Calculated properties

## hexagonal MoP(10-10) on top of cubic NaF(100)
r²SCAN+rVV10 results
shortest distance across: 3.32 Å
interface dipole: 0.193 eV

## cubic Ag(110) on top of cubic In2O3(110)
r²SCAN+rVV10 results
shortest distance across: 2.28 Å
interface dipole: -0.304 eV

## P-3m1 Rb2PtC2(11-20) on P-3c1 Mg4Ta2O9(0001)
r²SCAN+rVV10 with HSE06 band edges results
valence offset (film less substrate): 4.44 eV
conduction offset (film less substrate): 0.0367 eV

## F-43m CuCl(100) on Pna21 CdP2(100)
r²SCAN+rVV10 with HSE06 band edges results
valence offset (film less substrate): 0.743 eV
conduction offset (film less substrate): 0.989 eV

## orthorhombic Ni2Si(100) on top of cubic ZnAl2S4(100)
r²SCAN+rVV10 results
remark: this method failed a lab check: work of separation
work of separation: 1.62 J/m²

## cubic Y2Ti2O7(110) on top of cubic Ge(110)
r²SCAN+rVV10 results
work of separation: 0.805 J/m²
shortest distance across: 1.92 Å
interface dipole: -1.26 eV

## tetragonal ZnGa2GeP4(100) in P-42m, #111
r2SCAN results
surface energy: 1.17 J/m²

## Fm-3m ScSb(100) on Fm-3m LiI(100)
r²SCAN+rVV10 with HSE06 band edges results
remark: this method failed a lab check: a barrier's change between two metals on one substrate
electron barrier: 2.26 eV
hole barrier: 2.70 eV